baddeleyite-type HfO2, Y_Hf defect
functional: HSE06 hybrid DFT
Y–O nearest-neighbour bond length for charge +1: 2.16 Å
off-centre displacement of the Y atom at charge +1: 0.18 Å
Y–O nearest-neighbour bond length for charge -1: 2.15 Å
off-centre displacement of the Y atom at charge -1: 0.04 Å

alpha-Al2O3, Ag_Al defect, charge -2, Ag relaxed off the site, no free-carrier scattering, 1e20 defects/cm³
functional: HSE06 (partly with r²SCAN force constants) + T-matrix and Boltzmann transport
remark: the same calculation in r2SCAN missed its lab check on dopants that give free carriers; the defect's scattering is probably a little low; may not be converged in the phonon mesh
lattice thermal conductivity perpendicular to the c axis at 300 K: 24.4 W/m-K
phonon thermal conductivity parallel to the c-axis at T = 300 K: 25.5 W/m-K

isolated neutral As–Pt atom pair, lowest electronic state found, relative to the separate atoms
functional: scalar-relativistic r²SCAN
remark: not checked against measurements; lacks spin-orbit coupling, which matters here
pair interaction energy at an interatomic distance of 1.8 Å: -0.905 eV
pair interaction energy at an interatomic distance of 2 Å: -3.421 eV

tetragonal (P42/nmc) phase of Hf0.5Zr0.5O2 doped with Dy on 12.5% of cation sites, with 3.12% of the O sites vacant for charge compensation, stress-free, one quasi-random Hf14Zr14Dy4O62 cell
functional: r²SCAN+rVV10
remark: the tetragonal cell is distorted, and is tetragonal only on average; nearer to cubic than to tetragonal
effective number of nearest neighbors of Dy: 7.5
mean Dy bond length: 2.328 Å
effective number of nearest neighbors of Hf: 6.7
mean Hf bond length: 2.133 Å
effective number of nearest neighbors of Zr: 7.0
mean Zr bond length: 2.168 Å

interstitial of W within the atomic layer of unsupported monolayer 2H-WSSe (Janus)
functional: rev-vdW-DF2
remark: the same atoms are lower as another defect; such values missed their lab check
transition level ε(+/0) measured from the VBM: -0.04 eV
transition level ε(+/0) measured down from the CBM: 1.78 eV
(+1/0) transition level referenced to vacuum: -5.68 eV

(Ca, Ta)-codoped w-GaN with Ca on 33.3% and Ta on 16.7% of cation sites, stress-free, one quasi-random Ga24Ca16Ta8N48 cell, single domain
functional: r2SCAN meta-GGA
remark: not checked against measurements
piezoelectric stress constant e31: -0.28 C m⁻²
piezoelectric stress constant e15: -0.22 C m⁻²
thin-film piezoelectric stress constant e31,f (clamped): -0.78 C m⁻²

isolated neutral Zr–Bi atom pair, lowest electronic state found, relative to the separate atoms
functional: scalar-relativistic MP2
remark: not checked against measurements; lacks spin-orbit coupling, which matters here; less sure, as one determinant describes the pair poorly
pair interaction energy at an interatomic distance of 1.8 Å: 11.75 eV
pair interaction energy at an interatomic distance of 2.2 Å: 0.287 eV

unsaturated bond on a Si atom bonded to three O atoms, close to the interface of SiO2 on Si0.75Ge0.25(110) strained to match Si, 4.3 Å into the amorphous SiO2 from interface 2, total charge 0, reaction: Si• + HF → Si-F + H
functional: HISS + transition-state theory with a kT/h prefactor
remark: one path at one site in one model; not checked against measurements
log10 of the ZPE-corrected forward rate constant in s⁻¹ at 125 °C: 4.0
log10 of the ZPE-corrected forward rate constant in s⁻¹ at 400 °C: 7.9
log10(k_rev/s⁻¹) with zero-point energy correction at 125 °C: -12.5
log10(k_rev/s⁻¹) with zero-point energy correction at 400 °C: -1.9

Sc-doped wurtzite GaN with Sc on 50% of cation sites, (0001) film at -3% biaxial strain, one quasi-random Ga24Sc24N48 cell
functional: DFT (PBEsol)
remark: not checked against measurements
unit-cell edge length a: 3.279 Å
c-axis length: 5.322 Å

non-crystalline In-Zn oxide of metal composition In:Zn = 1:3, O atom (neighbours Zn at 1.88 Å (which has 3 O), In at 2.13 Å (5 O), In at 2.26 Å (6 O), In at 2.41 Å (5 O); 2.52 Å from the defect) at an O vacancy (charge +1; the missing O was bonded to 2 In and 2 Zn; nearest metals Zn at 1.8 Å, In at 2.1 Å, Zn at 2.2 Å, In at 2.9 Å and Zn at 3.0 Å)
functional: r2SCAN meta-GGA
remark: not checked against measurements; a learned potential made the glass; it may ionize in a larger cell; this form is never the stable one in HSE06
¹⁷O isotropic hyperfine coupling constant: -49.7 MHz
¹⁷O hyperfine tensor eigenvalue closest to zero: -40.1 MHz
oxygen-17 principal hyperfine parameter A of intermediate magnitude: -40.6 MHz
largest-magnitude principal value of the ¹⁷O hyperfine tensor: -68.3 MHz

aqueous cleavage of the Ge-Ge bond of GeH2(GeH3)-GeH3 (a cluster model of germanium) by water (helped by ethylenediamine), 3 further explicit waters, etchant at 1 mol/L, direct path with no adduct
functional: LC-ωPBE-D3(BJ)/SMD//B3LYP-D4
remark: this method missed its lab check; the change with temperature is unreliable; ωB97M-V's barriers for Ge and SiGe are far above those from measured etch rates
log10(k_Eyring/s⁻¹) per bond at 80 °C with 1 mol/L etchant: -7.8

SiO2 on (001)-oriented Si (structure model 2), Si dangling bond (backed by three Si, a centre of the Pb family) near the interface, 1.2 Å into the Si from interface 2, total charge 0, reaction: Si-H + HF → Si-F + H2
functional: r²SCAN+rVV10
remark: one path at one site in one model; the products have a lower arrangement; not checked against measurements
barrier height for the reverse reaction: 1.85 eV
energy change of the reaction (products minus reactants): -0.28 eV

clean Ru(0001) surface, (benzene)(1,3-cyclohexadiene)ruthenium adsorbed, 1.01 nm² cell
functional: transition-state theory on optB88-vdW//r²SCAN+rVV10
remark: not checked against measurements; crowded by its periodic images; the adsorbed molecule has a nearly broken bond
Arrhenius activation energy Ea,des for desorption of the intact molecule, T = 250 °C: 3.31 eV
log10 of the molecular desorption rate constant in s⁻¹ at 150 °C: -19.6
log10 of the molecular desorption rate constant in s⁻¹ at 250 °C: -12.0
log10 of the molecular desorption rate constant in s⁻¹ at 350 °C: -6.9
log10 of the molecular desorption rate constant in s⁻¹ at 450 °C: -3.3

polar o-phase of Hf0.5Zr0.5O2 (Pca2_1) with Si substituting 3.12% of the cations and 3.12% of the O sites left vacant without charge compensation, stress-free, one quasi-random Zr16Hf15SiO62 cell, single domain, axis 1 the long one and 3 along the polarization as counted from fluorite
functional: HSE06 hybrid DFT
remark: not checked against measurements
piezoelectric stress constant e33: -1.13 C m⁻²
piezoelectric stress constant e31: -1.88 C m⁻²
piezoelectric stress constant e32: -1.74 C m⁻²
piezoelectric stress constant e15: -0.29 C m⁻²
piezoelectric stress constant e24: 0.50 C m⁻²

gaseous AlF3(CO), name: carbonyltrifluoroaluminium
functional: binary-encounter-Bethe (BEB) theory on Hartree-Fock orbitals with an ωB97M-V threshold
remark: not checked against measurements; its ionization threshold is unsure
total ionisation cross section σ_ion for 15 eV electrons: 0.0283 Å²
total ionisation cross section σ_ion for 20 eV electrons: 0.588 Å²
total ionisation cross section σ_ion for 30 eV electrons: 2.88 Å²
total ionisation cross section σ_ion for 50 eV electrons: 5.46 Å²
total ionisation cross section σ_ion for 70 eV electrons: 6.60 Å²
total ionisation cross section σ_ion for 100 eV electrons: 7.14 Å²

the gas-phase ion-pair formation e⁻ + allyl → CH2=C=CH2⁺ + H⁻ + e⁻, parent molecule: allyl radical
functional: CCSD(T)//ωB97X-D3(BJ)
remark: not checked against measurements
Eth (thermochemical, 0 K): 11.34 eV